Computed values

r2SCAN+rVV10 run on BiY3O6 (No. 142) finished: volume per atom = 14.9 A^3/atom
DFT (r2SCAN) run on Zn2TcO4 (C2221) finished: volume per atom = 10.9 A^3/atom
DFT (r2SCAN) run on HfY3N4 (No. 65) finished: magnetic moment per atom = 0.00 μB per atom
hybrid DFT (HSE06) run on NbHf2O6 (No. 14) finished: magnetic moment per atom = 0.00 μB per atom
r2SCAN+U run on Cu2ZnNiO5 (P2/m) (remark: the magnetic order is undecided) finished: magnetic moment per atom = 0.00 μB per atom
r2SCAN+U run on Co2CuO4 (No. 14) finished: shear modulus = 108 GPa, Young's modulus (Y) = 272 GPa
r2SCAN+rVV10 run on Mn3SiBi2 (No. 187) finished: magnetic moment per atom = 0.00 μB per atom
r2SCAN+rVV10 run on SnCoNiCuS4 (No. 113) finished: volume per atom = 18.8 A^3/atom
DFT (r2SCAN) run on CoPdGe (Cmcm) finished: magnetic moment per atom = 0.00 μB per atom
DFT (r2SCAN) run on Na2CdSiO4 (Pc) finished: formation enthalpy = -2.23 eV per atom
hybrid DFT (HSE06) run on InMn3Cs3AsF9 (No. 21) finished: largest local moment = 4.31 μB, volume magnetization μ0M = 0.00 T, magnetic energy difference ΔE = E_other − EFM (lowest-energy other order) = -17 meV per magnetic atom
r2SCAN+rVV10 run on Mn4CN (P4122) finished: largest local moment = 3.20 μB, volume magnetization μ0M = 0.00 T, unsigned degree of spin polarisation at EF = 0.00 %, magnetic energy difference ΔE = E_other − EFM (lowest-energy other order) = -155 meV per magnetic atom
r2SCAN+rVV10 run on beta-InSe (P63/mmc) finished: magnetic moment per atom = 0.00 μB per atom
r2SCAN+rVV10 run on AuTaSbS5 (C2/m) finished: magnetic moment per atom = 0.00 μB per atom
DFT (r2SCAN) run on Ir2Mn (No. 164) finished: volume per atom = 13.9 A^3/atom
DFT (r2SCAN) run on Si4C3NF (Pnma) finished: volume per atom = 11.1 A^3/atom